Simulation summary

substitutional Os on the Pt site in freestanding 1T-PtS₂ monolayer by r²SCAN+rVV10 + spin-orbit coupling (remark: such values missed their lab check) -> (2−/−) charge transition level above the VBM 2.72 eV, (2−/−) charge transition level below the CBM -0.71 eV, ε(-1/-2) vs. vacuum -3.88 eV
gaseous SiH2(AsH3), name: (arsine)dihydridosilicon by binary-encounter-Bethe (BEB) theory on G0W0 levels//ωB97X-D3(BJ) (remark: not checked against measurements) -> electron-impact total ionization cross section (TICS) at 10 eV 0.688 Å², electron-impact total ionization cross section (TICS) at 12 eV 1.57 Å², electron-impact total ionization cross section (TICS) at 15 eV 3.27 Å², electron-impact total ionization cross section (TICS) at 20 eV 6.03 Å², electron-impact total ionization cross section (TICS) at 30 eV 9.18 Å², electron-impact total ionization cross section (TICS) at 50 eV 10.7 Å²
near-interfacial V_Si center in a Si₃N₄-on-Si(001) stack, Si side of interface 1, 9.3 Å in, site bound to 4 Si by HISS (remark: one site in one model; a nearby site is lower; a lower state of another sort isn't counted; the same calculation in HSE06 missed its lab check) -> U_eff (q = +1) 0.63 eV
GaN(0001) with NH₂ on three of every four top Ga atoms and NH₃ on the fourth, with adsorbed TaCl₅, molecularly adsorbed at 0.95 per nm² by r²SCAN+rVV10 (remark: the slab has an unscreened polarization field) -> shortest bond length between an Ta atom of the adsorbate and an N atom of the surface 2.59 Å, length of the shortest N-H···Cl H-bond, measured from the surface H atom to the acceptor 2.47 Å, maximum change in Ta–Cl bond length upon adsorption 0.058 Å